First-principles data

r²SCAN run on monoclinic TaWO₅ (space group C2/c, monoclinic) finished: volumetric mass density = 8.71 g cm⁻³, energy relative to competing phases = 91 meV atom⁻¹, atomization energy per atom = 6.86 eV per atom
r²SCAN run on orthorhombic Fe₃Pd₅ (space group Cmmm, orthorhombic) finished: volumetric mass density = 10.32 g cm⁻³, energy relative to competing phases = 19 meV atom⁻¹, atomization energy per atom = 4.45 eV per atom, density of states at the Fermi energy = 0.61 per eV per atom
r²SCAN run on β-Ca₂SiO₄ (space group P2₁/c, monoclinic) finished: volumetric mass density = 3.33 g cm⁻³, energy relative to competing phases = 14 meV atom⁻¹, atomization energy per atom = 6.20 eV per atom [observed: density 3.27 g/cm³ (form I, monoclinic)]
r²SCAN run on α-B₂O₃ finished: volumetric mass density = 2.53 g cm⁻³, energy relative to competing phases = -1284 meV atom⁻¹, atomization energy per atom = 6.72 eV per atom [observed: density 2.56 g/cm³ (B2O3-I (hexagonal)), cohesive energy 6.4718 eV per atom (hexagonal, 0 K)]
r2SCAN+U run on monoclinic ZnMoO₄ (space group P2/c, monoclinic) finished: volumetric mass density = 5.72 g cm⁻³, energy relative to competing phases = -29 meV atom⁻¹ [observed: ZnMoO4 (P-1): density 4.34 g/cm³]
r2SCAN+U run on MnCO3 (space group P2/c) finished: volumetric mass density = 3.56 g cm⁻³, energy relative to competing phases = 35 meV atom⁻¹ [observed: MnCO3 (rhodochrosite, R-3c): density 3.7 g/cm³ (at STP)]
r2SCAN+U run on orthorhombic BaCrF₅ (space group P2₁2₁2₁, orthorhombic) finished: volumetric mass density = 4.83 g cm⁻³, energy relative to competing phases = -77 meV atom⁻¹
r2SCAN+rVV10 run on rhombohedral Sb₂Te₂S (space group R3̄m, rhombohedral) finished: volumetric mass density = 5.85 g cm⁻³, energy relative to competing phases = 5 meV atom⁻¹, atomization energy per atom = 2.90 eV per atom